DFT results

r²SCAN on HSE06 geometries predicts that the point defect Pt_{Mg} in periclase (MgO) (charge -1, spin 1/2, about D4h symmetry, nucleus: Mg with 6 O at 1.89 to 2.14 Å, 4.34 Å from the atom with the most spin, mean of 2 alike) (remark: the isotropic part lacks core polarization) has an isotropic HFCC of magnesium-25 of 1.48 MHz and an axial component b of the ²⁵Mg hyperfine tensor (A∥ = A_iso + 2b) of 0.03 MHz.